Simulation summary

* Ga2ZnSr in Cmcm: MACE-MPA-0 (machine-learned potential) shear modulus (Hill average) 16.33 GPa, Young's modulus (Hill average) 42.95 GPa, Poisson's ratio (Hill average) 0.315, longitudinal speed of sound in a polycrystal 3.285 km/s, transverse speed of sound in a polycrystal 1.708 km/s, elastic Debye temperature 204.1 K
* Ni3RuV2 in P4/mmm: PET-OMat-S (machine-learned potential) shear modulus (Hill average) 87.31 GPa, Young's modulus (Hill average) 229.5 GPa, elastic constant C11 330.5 GPa, elastic constant C12 128.0 GPa, elastic constant C13 158.8 GPa, elastic constant C33 300.6 GPa
* Ag2Li in Fd-3m: SevenNet-0 (machine-learned potential) shear modulus (Hill average) 17.93 GPa, Young's modulus (Hill average) 48.81 GPa, elastic constant C11 74.00 GPa, elastic constant C12 50.90 GPa, elastic constant C44 24.07 GPa, Poisson's ratio (Hill average) 0.361
* FeCe2Ge4 in Amm2: PET-OMat-S (machine-learned potential) shear modulus (Hill average) 41.28 GPa, Young's modulus (Hill average) 105.1 GPa, Poisson's ratio (Hill average) 0.273, longitudinal speed of sound in a polycrystal 4.251 km/s, transverse speed of sound in a polycrystal 2.377 km/s, elastic Debye temperature 288.6 K
* AlGa2N2P in P3m1: PET-OMat-S (machine-learned potential) shear modulus (Hill average) 69.20 GPa, Young's modulus (Hill average) 174.7 GPa, elastic constant C11 212.9 GPa, elastic constant C12 71.61 GPa, elastic constant C13 64.80 GPa, elastic constant C33 281.7 GPa
* Al2Cu3Nb in P63/mmc: SevenNet-0 (machine-learned potential) shear modulus (Hill average) 16.42 GPa, Young's modulus (Hill average) 47.42 GPa, elastic constant C11 191.5 GPa, elastic constant C12 137.9 GPa, elastic constant C13 108.6 GPa, elastic constant C33 173.4 GPa
* ordered GaSb0.25As0.75 in P63mc: GGA-PBEsol shear modulus (Hill average) 37.94 GPa, Young's modulus (Hill average) 94.77 GPa, elastic constant C11 118.7 GPa, elastic constant C12 41.51 GPa, elastic constant C13 26.86 GPa, elastic constant C33 138.5 GPa
* Gd4Rb3CsS8 in R-3m, on the lattice of CsRb3Gd4Se8: HSE shear modulus (Hill average) 18.96 GPa, Young's modulus (Hill average) 45.41 GPa, elastic constant C11 62.81 GPa, elastic constant C12 13.04 GPa, elastic constant C13 6.31 GPa, elastic constant C33 50.67 GPa
* ZrZnO3 in R3c, on the lattice of ZnTiO3: PET-OMat-S (machine-learned potential) shear modulus (Hill average) 65.54 GPa, Young's modulus (Hill average) 181.3 GPa, elastic constant C11 381.4 GPa, elastic constant C12 264.0 GPa, elastic constant C13 202.7 GPa, elastic constant C33 282.6 GPa
* IrSbSe in P21/c: PET-MAD-S 1.6 (machine-learned potential) shear modulus (Hill average) 73.99 GPa, Young's modulus (Hill average) 185.9 GPa, Poisson's ratio (Hill average) 0.257, longitudinal speed of sound in a polycrystal 4.669 km/s, transverse speed of sound in a polycrystal 2.672 km/s, elastic Debye temperature 320.4 K
* ordered Ge1.5Si1.5N4 in R3: PET-OMat-S (machine-learned potential) shear modulus (Hill average) 122.1 GPa, Young's modulus (Hill average) 308.6 GPa, elastic constant C11 406.2 GPa, elastic constant C12 133.3 GPa, elastic constant C13 108.8 GPa, elastic constant C33 440.7 GPa
* AgCo6Ni in P4/mmm: EAM (force field) shear modulus (Hill average) 55.07 GPa, Young's modulus (Hill average) 148.3 GPa, elastic constant C11 201.5 GPa, elastic constant C12 137.4 GPa, elastic constant C13 145.0 GPa, elastic constant C33 195.3 GPa